DFT results

At the DFT (r2SCAN) level, Sc2InP (space group R-3m) shows an interband ε2 (3 eV) of 14 and an interband ε2 (5 eV) of 5.9.